[PBE+D3(BJ)] H2Al2SO3, neutral vacancy on the aluminum sublattice (V(Al)) (4-fold site) in a sheet, 32 atoms/cell: E_vac − E_CBM = 5.59 eV